Compound; Symmetry; System; Theory; Calculated E_gap [eV]; experimental value
NbCoSi; F-43m, #216; -; HSEsol; 1.57; -
C16H14IN3Se2; P1, #1; -; HSE06+D3(BJ); 3.31; -
U3Sb4; I-43d; -; DFT-PBEsol; 0.00; -
MoO2; Pbcn, #60; -; DFT-PBEsol; 0.00; -
Na2LaSbTe3S; Pm, #6; -; evGW@r2SCAN; 2.12; -
Pb3ZrTi2O9; P4/mmm, #123; -; rSCAN; 1.96; -
ordered Hf0.5Zr0.5VCN; C2/m, #12; -; PBEsol+DMFT; 0.00; -
VWB4; Pmmm; +2% uniaxial strain along [100]; DFT (r2SCAN); 0.00; -
Ca2SnO4; Pbam, #55; +1.5% (010) biaxial strain; DFT-PBEsol; 2.68; unstrained Ca2SnO4 (Pbam): band gap = 5.05 eV
Cu2CrSiSe4; Pmn2_1, #31; +2.4% (100) biaxial strain; DFT (r2SCAN); 0.00; -
CoAg; R-3m, #166; +0.8% (0001) biaxial strain; DFT-PBEsol; 0.00; -
BaTaCoO6; P312; on the lattice of BaTaRhO6; PBEsol+DMFT; 0.53; -